formula	symmetry	theory	density of states within about 0.2 eV of the Fermi level [states/eV per atom]
Ag3In2	P-3m1	BEEF-vdW	0.268